Formula & Space group & Method & Remark & Enthalpy of formation [eV atom⁻¹] \\
\hline
Na$_2$InNbO$_4$ & I$\bar{4}$2m, No. 121 & r2SCAN & - & -2.09 \\
Ba$_2$MnO$_3$ & Immm, No. 71 & LDA & doubtful: it includes the strain energy of another functional's geometry & -2.64 \\
Zr$_3$NiN & Cmcm, No. 63 & PET-OMat-S (machine-learned potential) & - & -0.98 \\
Lu2Si2O7 & C2/m & BLYP & - & -3.36 \\
AgZnAsO$_4$ & I$\bar{4}$, No. 82 & HSE06 & - & -1.19 \\
Ag$_3$AlGa$_2$O$_6$ & C2/m, No. 12 & LDA & doubtful: it includes the strain energy of another functional's geometry & -1.66 \\
SrRuRhAs2 & I-4m2 & vdW-DF2 & - & -0.67 \\
YTaN2O & Ima2 & optB86b-vdW & doubtful: it includes the strain energy of another functional's geometry & -2.14 \\